When trigonal Ta6CN2 (P-31m, trigonal) is calculated with PET-OMat-S (machine-learned potential), the incompressibility is 276 GPa.
When tetragonal Zn2CdSb2P4 (P-42m, tetragonal) is calculated with r2SCAN, the incompressibility is 58 GPa.
We ran PBEsol on cubic mercuric telluride (F-43m, cubic) and found that its incompressibility is 42 GPa. Experiment gives HgTe (F-43m) a bulk modulus of 43 GPa (zincblende).
When tetragonal TaCo2Ag (P4/mmm, tetragonal) is calculated with PBE, the incompressibility is 205 GPa.
When MgZnCl4 (C2/m) is calculated with PET-OMAD-S+D3(BJ) (machine-learned potential), the incompressibility is 26 GPa.
We ran PBE on rhombohedral ordered GeTe0.75S0.25 (R3m, rhombohedral) and found that its incompressibility is 36 GPa.
When rock-salt cadmium sulphide (Fm-3m, cubic) is calculated with r²SCAN+D4, the incompressibility is 86 GPa. When CdS (P63mc) is measured, the bulk modulus is 62 GPa.
We ran PBE on orthorhombic ordered Cd0.4Hg0.6Se0.2Te0.8 (Imm2, orthorhombic) and found that its incompressibility is 35 GPa.
When cubic PtCdPb (F-43m, cubic) is calculated with MACE-MPA-0 (machine-learned potential), the incompressibility is 55 GPa.
When rhombohedral ordered Sn0.5Ge0.5Se0.5Te0.5 (R3m, rhombohedral) is calculated with LDA, the incompressibility is 46 GPa.
When rhombohedral ordered Mg0.5Zn0.5SnO3 (R3, rhombohedral) is calculated with MACE-MPA-0 (machine-learned potential), the incompressibility is 147 GPa.
When NbVC (P3m1) is calculated with PET-OMat-S (machine-learned potential), the incompressibility is 207 GPa.
When orthorhombic HfTiN (Pmn21, orthorhombic) is calculated with MACE-MPA-0 (machine-learned potential), the incompressibility is 191 GPa.
When orthorhombic CoPtGeSi (Pmc21, orthorhombic) is calculated with PET-OMat-S (machine-learned potential), the incompressibility is 162 GPa.
We ran MACE-MPA-0 (machine-learned potential) on rhombohedral TiIn3O6 (R3, rhombohedral) and found that its incompressibility is 143 GPa.
When tetragonal Zn6Te4SSe (P-4m2, tetragonal) is calculated with Stillinger-Weber (force field), the incompressibility is 71 GPa.
When tetragonal TaNiAl2 (I-4m2, tetragonal) is calculated with PET-OMat-S (machine-learned potential), the incompressibility is 145 GPa.
We ran PET-OMat-S (machine-learned potential) on trigonal TiCrSb2 (P-3m1, trigonal) and found that its incompressibility is 77 GPa.
We ran PET-OMat-S (machine-learned potential) on orthorhombic Co3Ag (Pmmn, orthorhombic) and found that its incompressibility is 147 GPa.
We ran PET-OMat-S (machine-learned potential) on cubic FeRu3 (Pm-3m, cubic) and found that its incompressibility is 219 GPa.
When rhombohedral K2BiSbO6 (R3, rhombohedral) is calculated with MACE-MPA-0 (machine-learned potential), the incompressibility is 62 GPa.
When Be9MgGa2 (P-62m) is calculated with PET-OMAD-S (machine-learned potential), the incompressibility is 85 GPa.
When tetragonal RuCoAl (I4mm, tetragonal) is calculated with MACE-MPA-0 (machine-learned potential), the incompressibility is 153 GPa.
We ran SevenNet-0+D3(BJ) (machine-learned potential) on rhombohedral SbNbN2Cl2 (R3m, rhombohedral) and found that its incompressibility is 44 GPa.
When Li6SbAs (Amm2) is calculated with MACE-MPA-0 (machine-learned potential), the incompressibility is 34 GPa.
We ran PBE+D3(BJ) on rhombohedral LaYI6 (R3, rhombohedral) and found that its incompressibility is 10 GPa.
When rhombohedral Au2CdHfSn2 (R3m, rhombohedral) is calculated with PET-OMAD-S (machine-learned potential), the incompressibility is 97 GPa.
We ran SevenNet-l3i5 (machine-learned potential) on orthorhombic ordered KMgSb0.5As0.5 (Imma, orthorhombic) and found that its incompressibility is 23 GPa.
When ferroelectric LiNbO3 (R3c) is calculated with PBEsol, the incompressibility is 116 GPa. Experiment gives LiNbO3 (R3c) a bulk modulus of 112 GPa.
When rhombohedral InAlS3 (R3c, rhombohedral) is calculated with MACE-MPA-0 (machine-learned potential), the incompressibility is 81 GPa.
When orthorhombic SnSi2CGe2 (Imm2, orthorhombic) is calculated with MACE-MPA-0 (machine-learned potential) (remark: doubtful: it relaxed to a cell whose proportions differ from the given one's by over 8%), the incompressibility is 79 GPa.
We ran MACE-MPA-0 (machine-learned potential) on tetragonal SrPbGe2O6 (P4/mmm, tetragonal) and found that its incompressibility is 163 GPa.